Computed values

cubic titanium(III) nitride (TiN) in Fm-3m, No. 225, randomly placed B atoms on N sites, 12.0 defects per 100 lattice sites, i.e. 24% of the N sublattice by GGA-PBEsol => N(EF) 0.35 states/(eV atom)
V_O–La complex (2 La in place of 2 Hf adjacent to the vacancy) near the HfO2/SiO2 interface (both amorphous), a-HfO2 side of interface 1, d = 5.5 Å by HSE (remark: one site in one model; a lower structure may be missing; includes a wider rearrangement of the stack; a hybrid's energy for a metal is a doubtful reference; not checked against measurements) => passivation reaction energy (negative if exothermic) exchanging atoms with double hcp La and hcp Hf (Fermi level at mid-gap of amorphous HfO2) 1.04 eV